Au8Cu (I4/mmm, #139), neutral oxygen interstitial (O_i), 27-atom host supercell, Cu-rich regime | WC (remark: doubtful: it includes the strain energy of another functional's geometry) | energy of formation 1.0 eV
BaCu2Rh (R-3m, #166) | SCAN+rVV10 (remark: doubtful: it includes the strain energy of another functional's geometry) | E_form -0.1 eV atom⁻¹
Cl2Co2O3Te, atomically thin sheet | r2SCAN | ionisation energy 6.7 eV
ordered Ba0.5Sr0.5NiO3 (P-6m2, #187) | HSE06 | V/N 13 Å3/atom
A15 AuTa3 | BLYP | DOS within ~0.4 eV of EF 1.126 states/eV per atom
stannite CFTS, (100) surface plane, film thickness 5.4 Å | r2SCAN (remark: not the ground state) | DOS within ~0.2 eV of EF 0.159 states/eV per atom | spin polarization P close to the Fermi level 98.64 % | largest single-site spin moment (m_max) 3.300 μ_B
Cd2MgO3 (Cmc21, #36) | sX-LDA | calculated band-gap energy 2.1 eV
AgCl5K4 (I4, #79) | r2SCAN+D3(BJ) | calculated direct band gap 3.721 eV
CoGaMn2 (F-43m, #216), titanium substitutional on cobalt (Ti_Co), 1 out of 8 | r2SCAN+rVV10 (remark: doubtful) | DOS within ~0.4 eV of EF 0.545 states/eV per atom | spin polarization P close to the Fermi level -12.43 % | net spin magnetization integrated over the cell 59.88 μ_B | largest single-site spin moment (m_max) 3.625 μ_B
AlRu4Ti5 (P4/mmm, #123), (110) surface plane, film thickness 6.5 Å | HSEsol (remark: doubtful: it includes the strain energy of another functional's geometry) | surface energy σ 2.8 J/m^2
As2BiP2Sb3Sc8 (C2/m, #12) | PBEsol | mixing enthalpy with respect to Imma Sc4PAsBi2 and Imma Sc4PAsSb2 -5.301 meV per atom
FInO3Se (P21/m, #11) | r2SCAN | calculated band-gap energy 3.5 eV
Ag (Fm-3m), Re substituting for Ag, 1 in 27 | r2SCAN | lattice constant a 4.099 Å | average distance from the impurity site to the 12 nearest atoms 2.884 Å | relative change in volume per atom -0.268 %
AlCo2Hf2Pt2Zn (P-4m2, #115), lithium substitutional on zinc (Li_Zn), 1 out of 4 | PBEsol | lattice constant a 4.381 Å | lattice constant c 6.163 Å | average distance from the impurity site to the 8 nearest atoms 2.684 Å | relative change in volume per atom -0.210 %
CZr3, (11-20) slab, roughly 8 angstroms thick | PBEsol | DOS within ~0.2 eV of EF 1.033 states/eV per atom
Al3As2P (Pm, #6), antimony substitutional on phosphorus (Sb_P) (site 1 of 2), 1 out of 8 | TM (remark: doubtful: it includes the strain energy of another functional's geometry) | substitution energy 1.2 eV
S2Se4Sn2Ti (P-3m1, #164) | HISS | calculated widest DOS gap near the Fermi level EF 0.895 eV | calculated E_LUMO − E_HOMO 0.895 eV
AlAs6In6Sb (R3m, #160), phosphorus substitutional on arsenic (P_As) (site 6 of 6), doped with 16.7% phosphorus | r2SCAN0 | calculated widest DOS gap near the Fermi level EF 1.047 eV | calculated E_LUMO − E_HOMO 1.047 eV
MgZr2, (10-11) slab, ca. 14 Å thick, outermost magnesium exchanged for calcium | WC | WF 2.5 eV
C14 Co2Nb, hafnium substitutional on niobium (Hf_Nb), 1 out of 12 | r2SCAN | DOS within ~0.4 eV of EF 1.180 states/eV per atom | spin polarization P close to the Fermi level -19.40 % | net spin magnetization integrated over the cell 42.04 μ_B | largest single-site spin moment (m_max) 1.778 μ_B
Cu4YZn2 (I4/mmm, #139), (101) surface plane, film thickness 11.6 Å | r2SCAN | WF 4.6 eV
La2Mg2NSb2 (I4/mmm, #139) | vdW-DF3-opt2 (remark: doubtful: it includes the strain energy of another functional's geometry) | E_form -1.1 eV atom⁻¹
Al5P2As2Sb (Cm), (010) surface, 6.0 Å film | optB86b-vdW | ionisation energy 5.5 eV
MgPt2SrTi (I-4m2, #119) | MGGAC | DOS within ~0.2 eV of EF 0.771 states/eV per atom